Simulation summary

DFT-r2SCAN predicts that HfTi3C2 in P-3m1 has a density of states within about 0.4 eV of the Fermi energy of 0.736 states/eV per atom.

DFT-PBEsol predicts that a gallium-for-zinc substitution in ZnIn2Se4 (zinc indium selenide) in I4_1/amd, tetragonal (1 in every 4 substituted) has a density of states within about 0.4 eV of the Fermi energy of 0.133 states/eV per atom.

DFT-PBEsol gives SrCuBi in P-6m2, hexagonal a density of states within about 0.4 eV of the Fermi energy of 0.280 states/eV per atom.

DFT (LDA) gives a neutral nickel vacancy (site 2 of 3) in Ca2Ni4ZnP3 in P-4m2, tetragonal (30 atoms/cell) a density of states within about 0.4 eV of the Fermi energy of 0.520 states/eV per atom.

DFT-r2SCAN gives Ti3CuAl2 in P2/m, monoclinic a density of states within about 0.4 eV of the Fermi energy of 0.907 states/eV per atom.

WC gives a germanium-for-gallium substitution (site 2 of 3) in U3Ga5 in Cmmm, orthorhombic (20% Ge-doped) a density of states within about 0.4 eV of the Fermi energy of 1.547 states/eV per atom.

r2SCAN-L predicts that a tantalum-for-indium substitution in PtIn2 in Fm-3m, cubic (3.12% Ta-doped) (remark: doubtful: the k-mesh, or the interpolation on it, may be too coarse) has a density of states within about 0.4 eV of the Fermi energy of 0.376 states/eV per atom.

DFT-r2SCAN predicts that neutral silicon on the tellurium site (site 1 of 2) in Y4SiSbTe2 in P2/m, monoclinic (32 atoms/cell) has a density of states within about 0.4 eV of the Fermi energy of 0.202 states/eV per atom.

MVS gives Ta2Nb4Al7 in R-3m a density of states within about 0.4 eV of the Fermi energy of 0.563 states/eV per atom.

r2SCAN+SOC gives a gallium-for-gold substitution in WPt6Au in P4/mmm, tetragonal (1 in every 4 substituted) a density of states within about 0.4 eV of the Fermi energy of 0.614 states/eV per atom.

DFT-HSE06 predicts that ordered InP0.8As0.2 in C2/m, monoclinic has a density of states within about 0.4 eV of the Fermi energy of 0.409 states/eV per atom.

DFT-PBEsol gives ScInSe2 in R3m, rhombohedral a density of states within about 0.4 eV of the Fermi energy of 0.181 states/eV per atom.

DFT-PBEsol predicts that Mo2Mn2CrFe in C2/m, monoclinic has a density of states within about 0.4 eV of the Fermi energy of 1.272 states/eV per atom and a ΔE_mix vs. R-3m Mo2Cr3Fe and R-3m Mo2Mn3Fe of -9.584 meV atom⁻¹.

HISS gives Ti3GaC in Cmcm a density of states within about 0.4 eV of the Fermi energy of 0.427 states/eV per atom.

DFT-PBEsol gives a gold-for-palladium substitution in TiPd2 in I4/mmm, tetragonal (1 in every 18 substituted) a density of states within about 0.4 eV of the Fermi energy of 0.629 states/eV per atom.

r2SCAN+D3(BJ)-ATM gives neutral interstitial hydrogen in SrMg2Rh2 in I4/mmm, tetragonal (25 atoms/cell) a density of states within about 0.4 eV of the Fermi energy of 0.364 states/eV per atom.